Simulation summary

At the r2SCAN level, an O atom (bonded to 1 In, 2 Ga and 1 Zn; 2.66 Å from the defect) at an O vacancy (charge 0; the missing O was bonded to 1 In, 1 Ga and 1 Zn; nearest metals In at 1.7 Å, Zn at 2.0 Å, Ga at 2.1 Å, Zn at 2.8 Å and Ga at 3.1 Å) in melt-quenched amorphous InGaZnO4 (quench rate 3 K/ps) (remark: such values missed their lab check; a learned potential made the glass; it may ionize in a larger cell) shows a nuclear quadrupole coupling constant C_Q of ¹⁷O of -4.43 MHz and a quadrupolar asymmetry parameter ηQ of 0.11.